DFT results

rev-vdW-DF2 gives the Si-terminated C54 TiSi2(111) slab with Cl substituted at one Si site 4.4 Å below the surface (indexed with a < b < c) (remark: the clean surface is partly reconstructed) a Cl height above the topmost atoms of the clean surface of -4.46 angstrom, a distance of Cl from the ideal lattice position of 0.10 angstrom, a shortest d(Cl–Ti) of 2.49 angstrom, a shortest d(Cl–Si) of 2.69 angstrom, a Bader effective charge of Cl of -0.80 e and a Δr_max (host atoms) of 0.29 angstrom.

rev-vdW-DF2 gives Cl substituting for one Ni atom at a depth of 4.3 Å in Al-terminated NiAl(100) a Cl height above the topmost atoms of the clean surface of -3.91 angstrom, a distance of Cl from the ideal lattice position of 0.40 angstrom, a shortest d(Cl–Al) of 2.51 angstrom, a shortest d(Cl–Ni) of 2.86 angstrom, a Bader effective charge of Cl of -1.15 e and a Δr_max (host atoms) of 0.32 angstrom.

rev-vdW-DF2 predicts that Cl incorporated at one Si lattice site in the surface plane of CoSi2(110) with mixed Co–Si termination (Cl shifts off the site during geometry optimization) (remark: metastable, as the impurity lies lower away from the site) has a Cl height above the topmost atoms of the clean surface of 1.20 angstrom, a distance of Cl from the ideal lattice position of 1.27 angstrom, a shortest d(Cl–Co) of 2.36 angstrom, a shortest d(Cl–Si) of 2.87 angstrom, a Bader effective charge of Cl of -0.52 e and a Δr_max (host atoms) of 0.17 angstrom.

rev-vdW-DF2 gives Cl substituting for one Nb atom at a depth of 1.2 Å in Si-terminated NbSi2(10-12) (Cl shifts off the site during geometry optimization) (remark: a host atom moved far off its site; metastable, as the impurity lies lower away from the site) a Cl height above the topmost atoms of the clean surface of 0.41 angstrom, a distance of Cl from the ideal lattice position of 2.07 angstrom, a shortest d(Cl–Si) of 2.38 angstrom, a shortest d(Cl–Nb) of 2.77 angstrom, a Bader effective charge of Cl of -0.65 e and a Δr_max (host atoms) of 1.24 angstrom.

rev-vdW-DF2 gives Cl in place of one Si atom 4.5 Å below the Si-terminated hexagonal MoSi2(10-11) surface a Cl height above the topmost atoms of the clean surface of -4.37 angstrom, a distance of Cl from the ideal lattice position of 0.29 angstrom, a shortest d(Cl–Mo) of 2.43 angstrom, a shortest d(Cl–Si) of 2.63 angstrom, a Bader effective charge of Cl of -0.67 e and a Δr_max (host atoms) of 0.42 angstrom.

rev-vdW-DF2 predicts that one Cl atom filling a single Si vacancy 2.5 Å beneath the Ni/Si-terminated (111) facet of NiSi (axis convention b < a < c) has a Cl height above the topmost atoms of the clean surface of -2.47 angstrom, a distance of Cl from the ideal lattice position of 0.14 angstrom, a shortest d(Cl–Ni) of 2.30 angstrom, a Bader effective charge of Cl of -0.50 e and a Δr_max (host atoms) of 0.28 angstrom.

rev-vdW-DF2 predicts that Cl in place of one Mo atom 2.3 Å below the stepped Mo(321) surface has a Cl height above the topmost atoms of the clean surface of -2.25 angstrom, a distance of Cl from the ideal lattice position of 0.40 angstrom, a shortest d(Cl–Mo) of 2.35 angstrom, a Bader effective charge of Cl of -0.72 e and a Δr_max (host atoms) of 0.15 angstrom.

rev-vdW-DF2 gives one Cl atom filling a single Ru vacancy 2.1 Å beneath the Al/Ru-terminated (110) facet of RuAl a Cl height above the topmost atoms of the clean surface of -2.48 angstrom, a distance of Cl from the ideal lattice position of 0.36 angstrom, a shortest d(Cl–Al) of 2.51 angstrom, a shortest d(Cl–Ru) of 2.69 angstrom, a Bader effective charge of Cl of -0.89 e and a Δr_max (host atoms) of 0.22 angstrom.

rev-vdW-DF2 predicts that Cl in place of one Ru atom 0.3 Å below the Ru(10-11) surface (Cl relaxes off the site) has a Cl height above the topmost atoms of the clean surface of 1.71 angstrom, a distance of Cl from the ideal lattice position of 2.34 angstrom, a shortest d(Cl–Ru) of 2.38 angstrom, a Bader effective charge of Cl of -0.44 e and a Δr_max (host atoms) of 0.05 angstrom.

rev-vdW-DF2 predicts that substitutional Cl at the Co site 4.3 Å below the Co/Si-terminated CoSi(100) surface (remark: metastable, as a structure with a displaced host atom lies lower) has a Cl height above the topmost atoms of the clean surface of -4.33 angstrom, a distance of Cl from the ideal lattice position of 0.67 angstrom, a shortest d(Cl–Si) of 2.18 angstrom, a shortest d(Cl–Co) of 2.25 angstrom, a Bader effective charge of Cl of -0.88 e and a Δr_max (host atoms) of 0.44 angstrom.

rev-vdW-DF2 predicts that subsurface interstitial Cl under the Al/Ir-terminated IrAl(110) surface (2.0 Cl atoms/nm², most stable site 2.15 to 4.3 Å deep) (remark: a whole plane shifted sideways, so it may depend on the slab's size) has a Cl height above the topmost atoms of the clean surface of -2.70 angstrom, a shortest d(Cl–Ir) of 2.19 angstrom, a shortest d(Cl–Al) of 2.19 angstrom and a Bader effective charge of Cl of -0.89 e.

rev-vdW-DF2 predicts that one chlorine atom incorporated in delta-phase Ni2Si at the silicon lattice site 3.1 Å below the (100) surface terminated by nickel (axis convention b < a < c) has a Cl height above the topmost atoms of the clean surface of -2.87 angstrom, a distance of Cl from the ideal lattice position of 0.24 angstrom, a shortest d(Cl–Ni) of 2.24 angstrom, a Bader effective charge of Cl of -0.53 e and a Δr_max (host atoms) of 0.23 angstrom.

rev-vdW-DF2 gives Cl in place of one Mo atom 1.5 Å below the Si-terminated Mo3Si(110) surface (Cl relaxes off the site) (remark: metastable, as the impurity lies lower away from the site) a Cl height above the topmost atoms of the clean surface of -0.05 angstrom, a distance of Cl from the ideal lattice position of 1.49 angstrom, a shortest d(Cl–Si) of 2.48 angstrom, a shortest d(Cl–Mo) of 2.65 angstrom, a Bader effective charge of Cl of -0.67 e and a Δr_max (host atoms) of 0.33 angstrom.

rev-vdW-DF2 predicts that one Cl atom filling a single Rh vacancy 2.3 Å beneath the Al/Rh-terminated (110) facet of RhAl (remark: metastable, as the impurity lies over 1 eV lower away from the site) has a Cl height above the topmost atoms of the clean surface of -1.49 angstrom, a distance of Cl from the ideal lattice position of 0.76 angstrom, a shortest d(Cl–Al) of 2.55 angstrom, a shortest d(Cl–Rh) of 2.55 angstrom, a Bader effective charge of Cl of -0.90 e and a Δr_max (host atoms) of 0.48 angstrom.

rev-vdW-DF2 gives Cl-doped Rh(110) (one substitutional dopant, site 4.0 Å below the surface) a Cl height above the topmost atoms of the clean surface of -4.38 angstrom, a distance of Cl from the ideal lattice position of 0.43 angstrom, a shortest d(Cl–Rh) of 2.33 angstrom, a Bader effective charge of Cl of -0.33 e and a Δr_max (host atoms) of 0.08 angstrom.

rev-vdW-DF2 predicts that Cl-doped Cu(100) (one substitutional dopant, site 3.6 Å below the surface) has a Cl height above the topmost atoms of the clean surface of -3.67 angstrom, a distance of Cl from the ideal lattice position of 0.11 angstrom, a shortest d(Cl–Cu) of 2.54 angstrom, a Bader effective charge of Cl of -0.55 e and a Δr_max (host atoms) of 0.16 angstrom.

rev-vdW-DF2 predicts that one Cl atom filling a single Ti vacancy 3.8 Å beneath the Si/Ti-terminated (0001) facet of Ti5Si3 has a Cl height above the topmost atoms of the clean surface of -3.82 angstrom, a distance of Cl from the ideal lattice position of 0.70 angstrom, a shortest d(Cl–Ti) of 2.46 angstrom, a shortest d(Cl–Si) of 2.48 angstrom, a Bader effective charge of Cl of -0.90 e and a Δr_max (host atoms) of 0.37 angstrom.

rev-vdW-DF2 predicts that Cl in place of one Si atom 4.4 Å below the Si-terminated tetragonal WSi2(112) surface has a Cl height above the topmost atoms of the clean surface of -4.19 angstrom, a distance of Cl from the ideal lattice position of 0.24 angstrom, a shortest d(Cl–W) of 2.45 angstrom, a shortest d(Cl–Si) of 2.63 angstrom, a Bader effective charge of Cl of -0.67 e and a Δr_max (host atoms) of 0.35 angstrom.

rev-vdW-DF2 predicts that chlorine incorporated at one Si lattice site 5.3 Å beneath the ZrSi2(021) surface (Si-terminated) (axes c < a < b) has a Cl height above the topmost atoms of the clean surface of -5.20 angstrom, a distance of Cl from the ideal lattice position of 0.10 angstrom, a shortest d(Cl–Zr) of 2.79 angstrom, a shortest d(Cl–Si) of 2.82 angstrom, a Bader effective charge of Cl of -0.73 e and a Δr_max (host atoms) of 0.30 angstrom.

rev-vdW-DF2 gives chlorine incorporated at one Si lattice site 1.9 Å beneath the PtSi(011) surface (Si-terminated) (axis convention b < a < c) (remark: metastable, as a structure with a displaced host atom lies over 1 eV lower) a Cl height above the topmost atoms of the clean surface of -1.84 angstrom, a distance of Cl from the ideal lattice position of 0.58 angstrom, a shortest d(Cl–Pt) of 2.55 angstrom, a shortest d(Cl–Si) of 3.07 angstrom, a Bader effective charge of Cl of -0.39 e and a Δr_max (host atoms) of 0.88 angstrom.